DFT results

[HSE06] monoclinic Cs3InP2 (C2/m, monoclinic): calculated minimum direct band gap = 1.43 eV
[HSE06] tetragonal ordered ZnTe0.5S0.5 (I-42d, tetragonal): calculated minimum direct band gap = 2.51 eV, calculated Eg^SOC = 2.37 eV; vs measured: ZnTe0.5S0.5 (alloy): band gap 2.36 eV